DFT results

* K3Na2Sr3Nb4Mo4O24 (#5): DFT (r2SCAN) (remark: the magnetic order is undecided) magnetic moment per atom 0.0 μB/atom
* GeSbSe4 (#166): r2SCAN+rVV10 magnetic moment per atom 0.0 μB/atom
* Cu4O2(SeO4)F2 (#5): r2SCAN+U mass density 4.47 g/cm3, E_compound − E_competing phases 117 meV/atom
* VCr3Ni3 (P-6m2): DFT (r2SCAN) enthalpy of formation 0.2 eV atom⁻¹
* CaHg2O3 (#15): DFT (r2SCAN) mass density 8.37 g/cm3, E_compound − E_competing phases 21 meV/atom, E_coh per atom 3.32 eV atom⁻¹
* BaGd2PdO5 (#127): DFT (r2SCAN) largest atom-resolved magnetic moment 6.84 μB, magnetization 0.00 T, E(lowest non-FM order) − E(FM) -3 meV per magnetic atom
* Li3FeN2 (Ia-3): DFT (r2SCAN) computed bandgap energy 1.9 eV
* Al4GeC2 (#166): DFT (r2SCAN) enthalpy of formation 0.0 eV atom⁻¹